{"compound": "(2×1)-reconstructed Si(100) surface with one Si–NH₂ and one Si–H per dimer, all Si–NH₂ on the same side of the row", "system": "O atom (in CO2; bonded to C, and to Si of the surface) of reacted CO2 (inserted into a surface Si-Si bond), coverage 0.85 per nm²", "method": "PBEsol ΔSCF on r²SCAN+rVV10 geometries", "remark": "not checked against measurements; other products may be lower", "O 1s BE shift (reference: O attached to C in CO₂ vapor) [eV]": -5.15}